Simulation summary

* Cr3Li2SbO8 (space group R-3m): r2SCAN largest spin moment on one atom 2.910 μB
* CuCo2Ru (space group Cm), -1.5% biaxial strain parallel to (100): PBE mean Fermi velocity 2.611 10⁵ m/s, spin polarisation near the Fermi level -33.29 %, largest spin moment on one atom 1.755 μB, energy relative to the unstrained cell 8.959 meV/atom
* Pt2Mo-type Ni2V, uniaxial [100] strain of +2%: MEAM (force field) lowest optical phonon at the zone centre (negative if imaginary) 215.7 cm⁻¹
* Zr2V12GaPb11 (space group P-6m2): PBE largest spin moment on one atom 0.000 μB
* TiSiC2 (space group P3m1): PBEsol bulk modulus 191 GPa
* ZnSn2CuO4 (space group P4mm), at 2 GPa: r2SCAN+rVV10 change in volume -3.909 %
* Ge2As2Te5 (space group P-3m1), uniaxial [11-20] strain of +1%: rev-vdW-DF2 volume 27.7 Å³ per atom
* rhombohedral TiBaO3 (space group R3m), +3% uniaxial deformation along [0001], cell otherwise fixed: PBEsol (remark: doubtful) hole mass (harmonic mean over directions) 1.238 m_e
* Ca2TeSe (space group P4/mmm): PBE+D3(BJ) computed band gap 1.60 eV
* Sn3Ti2O10 (space group P42/mnm): HSE06 computed smallest direct gap 3.383 eV
* AlInSb2 (space group P-4m2), uniaxial [001] strain of +0.8%: PBE+D4 hole mass (harmonic mean over directions) 0.083 m_e, energy relative to the unstrained cell 0.278 meV/atom, uniaxial stress, positive in tension 0.350 GPa
* Cd4S3Se (space group Pmm2), +1.6% biaxial strain parallel to (001): MACE-MPA-0 (machine-learned potential) (remark: without LO-TO splitting) highest zone-center phonon 262 cm⁻¹